Formula & System & Theory & Remark & X-ray absorption onset E$_{onset}$ at the O K edge (0.25 Mb criterion) [eV] & O K-edge XAS intensity-weighted average energy (IWAE, 528–548 eV) [eV] & Energy of the 1st of 2 peaks in the oxygen K-edge X-ray absorption spectrum [eV] & Energy of the 2nd of 2 peaks in the O K-edge XANES [eV] \\
\hline
amorphous InGaZnO$_{4}$ generated with a cooling rate of 270 K/ps & O atom (neighbours Zn at 1.92 Å (which has 4 O), Zn at 1.95 Å (4 O), Zn at 1.99 Å (4 O), Zn at 2.03 Å (4 O); 3.13 Å from the defect) at an O vacancy (charge +2; the missing O was bonded to 2 In and 2 Zn; nearest metals In at 2.2 Å, In at 2.4 Å, Zn at 2.7 Å, Zn at 2.9 Å and Zn at 3.1 Å), 1 eV line broadening, absolute energy scale set by the measured peak of ZnO & r2SCAN with half a core hole & such values missed their lab check; a learned potential made the glass & 532.57 & 538.82 & 535.8 & 540.6 \\